Computed values

r2SCAN gives a Bi-for-Ge substitution (BiGe) (site 2 of 2) in La<sub>5</sub>Ge<sub>2</sub>Te [Fmmm] (1 in 8) a cell length a of 11.88 Å, a cell parameter along the b axis of 11.86 Å, a c-axis length of 14.13 Å, a mean distance between the dopant and its 9 nearest neighbours of 3.345 Å and a volume change per atom of 1.357 %. r2SCAN predicts that a B-for-Si substitution (BSi) in gittinsite (CaZrSi<sub>2</sub>O<sub>7</sub>) (1 in 6) has a cell length a of 6.795 Å, a cell parameter along the b axis of 8.680 Å, a c-axis length of 4.654 Å, a mean distance between the dopant and its 4 nearest neighbours of 1.486 Å and a volume change per atom of -1.736 %.